Computed values

r2SCAN ΔSCF run on amorphous phase of In-Ga-Zn-O with 2:3:1 cation stoichiometry, Ga atom (neighbours O at 1.87, 1.87, 1.97 and 2.01 Å; H at 1.69 Å; nearest metal Ga at 3.19 Å; 1.69 Å from the defect) at an O vacancy with one H 4.2 Å away (charge -1; as H on metal; the missing O was bonded to 2 In and 2 Ga; the metals nearest to the vacant site are In at 1.6 Å, Zn at 1.8 Å, Ga at 1.9 Å, Ga at 3.1 Å and Ga at 3.6 Å) (remark: not checked against measurements; a learned potential made the glass; it may ionize in a larger cell; metals trap two of the electrons, and in HSE06 such forms are almost never as stable as charge +1; without the cell's charged background, about 0.2 eV higher per unit of positive charge) finished: Ga 2p core-level binding energy shift relative to the Ga average in the defect-free film = -0.70 eV
LC-ωPBE-D3(BJ)/SMD//B3LYP-D4 run on the aqueous cleavage of the Si-C bond of SiH-CH2 at a corner of the cage Si4(CH2)6, whose other corners bear H (a cluster model of SiC) by acid hydrolysis with H3O⁺, 3 further explicit waters, etchant at 1 mol/L, dissociative path (remark: this method missed its lab check; the change with temperature is unreliable; probably too high, as the hydronium must stay beside the bond) finished: log₁₀(k_TST/s⁻¹) per bond (80 °C, [etchant] = 1 M) = -15.0, log₁₀(k_TST/s⁻¹) per bond (160 °C, [etchant] = 1 M) = -11.4
DFT (r2SCAN) run on C (Fd-3m), Ge on C's site next to N on C's site, in its lowest form at each charge finished: (0/+1) level relative to the valence band maximum = 2.94 eV, d(ET − EV)/dp, +1/0 level = 11 meV/GPa, pressure coefficient of EC − ε(+1/0) = -6 meV/GPa
hybrid DFT (HSE06) run on bixbyite yttrium(III) oxide, point defect Al(Y), charge +2, spin 1, on the Y site with 6 O at a mean 2.28 Å, about C2 symmetry, nucleus: Y with 6 O at 2.24 to 2.37 Å, 4.96 Å from the atom with the most spin, mean of 2 alike finished: Voronoi spin population of the atom = 0.002 electrons, spin-up minus spin-down p occupation in the atom's PAW sphere = 0.003 electrons, atomic d spin population ρd (PAW sphere) = 0.001 electrons, atomic f spin population ρf (PAW sphere) = 0.001 electrons
LAK on r2SCAN geometries run on amorphous phase of In-Ga-Zn-O with 3:1:2 cation stoichiometry, O atom (bonded to 2 In and 1 Ga; to 3 In and 1 Ga without the defect; 1.62 Å from the defect) at interstitial H (charge +1; as a hydroxyl; nearest metals In at 2.5 Å, Ga at 2.5 Å, In at 2.6 Å, In at 2.7 Å and Zn at 2.8 Å) (remark: such values missed their lab check; a learned potential made the glass) finished: NQCC C_Q for ¹⁷O = 2.49 MHz
hybrid DFT (HSE06) run on hafnon (hafnium orthosilicate), point defect Cu(Hf), using elemental reference phases for the atomic chemical potentials (remark: a hybrid suits this metal reservoir poorly; not checked against measurements) finished: E_form (EF at midgap) = 9.54 eV, ground-state defect charge for EF − EV = Eg/2 = -2 e, energy of formation for net charge +1 with the electron chemical potential at the VBM = 13.10 eV, energy of formation for net charge -1 with the electron chemical potential at the VBM = 15.22 eV, energy of formation for net charge -2 with the electron chemical potential at the VBM = 16.79 eV, energy of formation for net charge -3 with the electron chemical potential at the VBM = 22.10 eV
transition-state theory with Eckart tunneling on r2SCAN-D4//ωB97X-D3(BJ) run on protonolysis reaction Ti(CH₃O)₂Cl₂(g) + CH₃OH(g) → Ti(CH₃O)₃Cl(g) + HCl(g) (remark: the same calculation in ωB97M-V missed its lab check on rates) finished: log10 of the high-pressure-limit rate constant (cm³ molecule⁻¹ s⁻¹) at 100 °C = -14.8, log10 of the high-pressure-limit rate constant (cm³ molecule⁻¹ s⁻¹) at 200 °C = -14.7, log10 of the high-pressure-limit rate constant (cm³ molecule⁻¹ s⁻¹) at 300 °C = -14.7, log10 of the high-pressure-limit rate constant (cm³ molecule⁻¹ s⁻¹) at 400 °C = -14.6
LC-ωPBE-D3(BJ)/SMD//B3LYP-D4 run on the aqueous cleavage of the Si-O bond of Si(CH2CH2CF3)(CH3)2-OSiH3 (a cluster model of a silylated oxide or low-k film) by HF, 3 further explicit waters, etchant at 1 mol/L, associative path (remark: this method missed its lab check; the change with temperature is unreliable) finished: log₁₀(k_TST/s⁻¹) per bond (80 °C, [etchant] = 1 M) = -5.2
r2SCAN on r2SCAN+rVV10 geometries run on bare monoclinic HfO2(001), surface O atom (bonded to Hf, and to C of the adsorbate; 0.2 Å above the adsorbate-free surface's top heavy atom) beside intact adsorbed hexafluoroacetylacetone (enol), coverage 0.95 per nm² (remark: the surface is metastable, as it has a lower form; at best metastable, as a reacted form is lower; a bond of the surface opens) finished: net Bader charge of the oxygen atom in the ground state = -1.25 e, Bader atomic charge q(O) in the core-hole final state, hole charge counted = -0.73 e
hybrid DFT (HSE06) run on Al₇N₈Sc (Cm, no. 8), point defect Pᵢ, chemically ordered alloy (remark: a lower state may be missing; the guest may have taken a host atom's site; a charge may not be stable; this method missed its lab check) finished: lower limit of the stable charge states = -3 e
HISS run on amorphous indium zinc oxide (1:1 In:Zn) with one O replaced by F (remark: a learned potential made the glass; not checked against measurements) finished: standard deviation σ of the site-resolved reaction energies for filling oxygen vacancies of charge +2 from ½F₂ to give defects of charge +1 with the Fermi level at the bottom of the conduction band = 0.46 eV
LC-ωPBE-D3(BJ)/SMD//B3LYP-D4 run on aqueous reaction of HF with the Si model cluster SiF₃-SiF₃ that cleaves its Si–Si bond, microsolvated by 3 extra waters, 1 mol/L etchant, associative route (remark: this method missed its lab check; rough, as its top isn't a saddle) finished: free energy of activation ΔG_act (25 °C, max. rise from reactants or any prior minimum) = 87.7 kJ/mol, log₁₀(k_TST/s⁻¹) per bond (25 °C, [etchant] = 1 M) = -2.6
HSE06-D3(BJ)//r2SCAN+rVV10 run on clean InAs(111)B-(2×2) surface, reaction H2O(g) → OH* + H* (dissociative adsorption) at two atoms of one trimer (bare As and bare As), in-plane supercell area 1.92 nm² (remark: not checked against measurements) finished: adsorption energy before reaction (negative if bound) = -0.29 eV, overall reaction energy, from the separated reactants to the product = 0.47 eV
LAK on r2SCAN geometries run on amorphous In-Zn oxide (In:Zn = 1:3), Zn atom (bonded to 4 O; 3.14 Å from the defect) at interstitial H (charge -1; as H on metal; nearest metals Zn at 1.6 Å, Zn at 1.9 Å, In at 2.2 Å, Zn at 3.0 Å and Zn at 3.1 Å) (remark: such values missed their lab check; a learned potential made the glass; usually not the lowest form at this charge) finished: zinc-67 quadrupolar coupling C_Q = 20.1 MHz
RPBE run on S_Si at the coincidence interface of tetragonal MoSi₂(110) with wurtzite AlN(000-1) terminated by N, one solute per 0.71 nm² of interface, lattice-matched at 4:9 surface cells with a 0.1° twist, mismatch strain of -2.8% and -3.1% taken up by AlN (remark: not checked against measurements; an idealized interface, with no sites tried inside the AlN) finished: ΔE_seg for the lowest-energy segregation site, bulk MoSi₂ substitutional reference (negative = attractive) = -1.19 eV
PBEsol + Landauer transport run on Ta at the Σ3 (112)[1-10] symmetric tilt grain boundary in fcc Ir, substituting for Ir, 5.52 solute atoms per nm² (remark: the same calculation in r2SCAN missed its lab check on pure metals' clean boundaries; the solute hardly binds there; the solute's site lies off the boundary plane; may not be converged) finished: additional specific resistance due to the solute = 0.322 fΩ m², Sharvin-corrected specific resistance = 0.884 fΩ m², mean electron reflectance = 64.0 %, area-normalized Landauer conductance = 0.7237 ×10¹⁵ S/m²
HSE06 ΔSCF on r2SCAN geometries run on zircon (ZrSiO₄), P(Si)-Al(Si), charge 0, atom: Al with 4 O at 1.72 to 1.73 Å, part of the defect (remark: such values missed their lab check, which had only other elements) finished: ΔEB(Al 2p) relative to Al_Si (q = -1) = 0.27 eV
DFT (r2SCAN) run on HfB₂ (hafnium diboride) (P6/mmm, no. 191), Cᵢ diffusion (remark: not checked against measurements) finished: migration energy Em within the (001) plane excluding ZPE = 1.35 eV, zero-point-corrected activation energy for migration in the (001) plane = 1.29 eV
ωB97X-D3(BJ) run on transition state for the gas-phase ligand-exchange reaction RuH(O)F₃ + BH₃ → RuH₂(O)F₂ + BH₂F, singlet pathway finished: imaginary frequency magnitude = 37 cm-1, sum of Hirshfeld atomic charges Σq over the fragment from reactant 1 = 0.17 e
LAK on r2SCAN geometries run on In₂O₃ in the amorphous phase, H atom (of a hydroxyl; nearest O at 0.977 and 2.32 Å; its O has In at 2.32 Å (which has 6 O), In at 2.32 Å (5 O), In at 2.38 Å (5 O)) at an O vacancy holding two H (charge +2; as one H on metal and a hydroxyl; the missing O was bonded to 4 In; nearest metals In at 2.1 Å, In at 2.1 Å, In at 2.4 Å, In at 2.6 Å and In at 3.5 Å) (remark: such values missed their lab check, which had only other elements; a learned potential made the glass) finished: ²H QCC (C_Q) = 0.268 MHz, quadrupolar asymmetry parameter ηQ = 0.05
RPBE on r2SCAN geometries run on Ta (P42/mnm), Rh migration by the interstitial mechanism (remark: the same calculation in r2SCAN missed its lab check) finished: highest saddle-point energy relative to the substitutional solute = 4.20 eV
ωB97X-D3(BJ) run on bimolecular gas-phase exchange SiHCl₃ + BBr₃ → SiHBrCl₂ + BBr₂Cl finished: length of the first reactant's silicon–chlorine bond undergoing reaction = 2.03 Å, MBO of the reacting Si–Cl bond in reactant 1 = 1.22, Hirshfeld charge of Si in the first reactant = 0.35 e, length of the boron–bromine bond that reacts in the second reactant = 1.89 Å, Mayer bond order of the reacting B-Br bond in the second reactant = 1.38, q_Hirshfeld(B) in reactant 2 = 0.09 e
HSE06 on r2SCAN geometries run on amorphous phase of In-Ga-Zn-O with 5:1:3 cation stoichiometry, In atom (with a share of the trapped electrons; neighbours O at 2.14, 2.19, 2.24 and 2.25 Å; nearest metal In at 2.91 Å; 2.26 Å from the defect) at an O vacancy holding one H (charge -1; as H on metal; the missing O was bonded to 2 In and 2 Zn; nearest metals Zn at 1.7 Å, Zn at 2.0 Å, In at 2.3 Å, In at 2.4 Å and Ga at 3.5 Å) (remark: such values missed their lab check, which had only other elements; a learned potential made the glass; it may ionize in a larger cell; metals trap two of the electrons, and in HSE06 such forms are almost never as stable as charge +1) finished: ¹¹⁵In quadrupole coupling C_Q (eQV_zz/h) = -218 MHz, quadrupolar asymmetry parameter ηQ = 0.83
DFT (r2SCAN) run on Ga-Zn-O in the amorphous phase (Ga:Zn at. ratio 1:1), H atom (neighbours Ga at 1.54 Å (which has 3 O); nearest O at 2.71 and 2.78 Å) at an O vacancy holding one H (charge -1; as H on metal; the missing O was bonded to 2 Ga and 1 Zn; nearest metals Zn at 1.7 Å, Ga at 1.7 Å, Ga at 2.1 Å, Zn at 3.4 Å and Ga at 3.5 Å) (remark: such values missed their lab check, which had only other elements; a learned potential made the glass; metals trap two of the electrons) finished: ²H QCC (C_Q) = 0.081 MHz, quadrupolar asymmetry parameter ηQ = 0.07